First-principles data

HSE06 run on KLaTi2O6 [P4/mmm, #123] finished: calculated widest gap near the Fermi level = 3.323 eV, calculated gap between filled and empty levels = 3.323 eV
GW (G0W0@r²SCAN) run on KCl3 [P-1, #2] finished: calculated band gap = 5.3 eV
r2SCAN run on CsPd2F5 [C2/c], neutral H interstitial, 32-atom cell, from the pure elements (remark: doubtful) finished: formation energy = -1.1 eV
MACE-MPA-0 (machine-learned potential) run on V2Co2PtNi3 [I4mm, #107] finished: volume = 12 Å³/atom
rev-vdW-DF2 run on LaTaSi3, (11-20)-oriented slab, thickness t ≈ 9 Å (ordered-cell indices), Sn substitution at the outermost Si sites finished: work function = 4.2 eV
vdW-DF3-opt2 run on Ba3SrNi2H8 [Amm2] finished: volume = 16 Å³/atom
r2SCAN run on AgZnCdAlS4 [I-4, #82] (remark: doubtful) finished: hole mass (harmonic mean over directions) = 0.705 m_e
r2SCAN run on In5N3P2 [R3m] finished: volume = 19 Å³/atom
r2SCAN run on In3Al2P4As [C2], (100) surface, 18.2 Å film finished: surface energy = 1.5 J/m2
HSE06 run on Pd2Bi [P-62m, #189], Ni_Pd (13-fold site), 1 out of 18 finished: density of states within about 0.4 eV of the Fermi level = 0.410 states/eV per atom
r2SCAN run on YTiAu6 [Pmm2, #25], V_Au^{0} (site 2 of 4), simulation box of 32 atoms finished: mean outward shift of the defect site's first shell of neighbours = -0.017 Å, largest shift of a host atom = 0.283 Å
PET-OMat-S (machine-learned potential) run on Nb5Ru3 [Cmmm, #65] finished: formation energy = -0.2 eV/atom
HISS run on Cs2PdTe2 (100) surface [Immm, #71], film thickness 8.1 Å (remark: doubtful: it includes the strain energy of another functional's geometry) finished: surface energy = 0.4 J/m2
N12 run on In4Ga3P3As4 [Cm], neutral P-on-Ga antisite (site 1 of 3), 42-atom cell, from the pure elements (remark: doubtful: it includes the strain energy of another functional's geometry) finished: formation energy = 2.4 eV
r2SCAN run on CaGa4O7 [C2/c, #15], Pb_Ga (site 2 of 2), 1 out of 8 finished: lattice constant a = 12.98 Å, lattice constant b = 9.373 Å, lattice constant c = 5.724 Å, mean distance from the doped site to its 4 nearest neighbours = 2.195 Å, change in volume per atom = 3.856 %
PET-MAD-S 1.6 (machine-learned potential) run on PbCd3S4 [Cm] finished: shear modulus (Hill average) = 12.63 GPa, Young's modulus (Hill average) = 33.79 GPa, Poisson's ratio (Hill average) = 0.338, longitudinal speed of sound in a polycrystal = 3.089 km/s, transverse speed of sound in a polycrystal = 1.530 km/s, elastic Debye temperature = 172.8 K
HSE06+D3(BJ) run on CaSb2O4 [C2/m, #12] finished: calculated band gap = 3.7 eV
PBEsol run on cubic BaMoO3, Sn_Mo, 1 out of 8 (remark: doubtful) finished: substitution energy = 2.1 eV
MACE-MPA-0 (machine-learned potential) run on Ti2TaNbN4 [I4/mmm], (100) surface, 10.8 Å film finished: surface energy = 1.1 J/m2
HSE06 run on Sc2SiSe (11-20) surface [R-3m, #166], film thickness 7.6 Å (remark: doubtful: it includes the strain energy of another functional's geometry) finished: surface energy = 1.3 J/m2
r²SCAN+D3(BJ) run on SbSeCl [R-3m, #166], nanosheet, thickness of 2 layers finished: cleavage energy = 0.3 J/m2
MACE-MPA-0 (machine-learned potential) run on YLuZr2Co2Ni2Al2 [Pmm2, #25] finished: shear modulus (Hill average) = 35.75 GPa, Young's modulus (Hill average) = 96.38 GPa, highest zone-centre vibration of the computed cell = 327.4 cm⁻¹, energy of mixing from YZrCoNiAl and LuZrCoNiAl in the Pmm2 structure = -5.689 meV/atom, Poisson's ratio (Hill average) = 0.348, longitudinal speed of sound in a polycrystal = 4.638 km/s
PBEsol run on SnGeSe2, As substituting for Se (next to 2 Ge and 1 Sn) in a sheet, 1 in 16 (remark: doubtful: the result may have an error that comes from the set-up or the analysis) finished: mean distance from the doped site to its 3 nearest neighbours = 2.632 Å
HSE06 run on TaW3Mo4 (010) surface [Immm, #71], film thickness 8.9 Å finished: density of states within about 0.2 eV of the Fermi level = 0.564 states/eV per atom